Calculated properties

crystal	space group	case	functional	result
Ag-Cu-Co-Sn compound AgCu4CoSn2	#25	-2% equibiaxial strain in (010)	SevenNet-l3i5 (machine-learned potential)	energy relative to the unstrained cell 4.609 meV/atom; mean in-plane stress, positive in tension -2.421 GPa
C14H20AuF12N2O2	#13	-	r2SCAN+D3(BJ)	energy of formation -0.7 eV per atom
MgZn3S2Se2	#160	-	DFT-PBEsol	volume 22 Å³ per atom
Y3InN (yttrium indium nitride)	#221	cell parameters taken from Y3TiN	SevenNet-l3i5 (machine-learned potential)	bulk modulus 78 GPa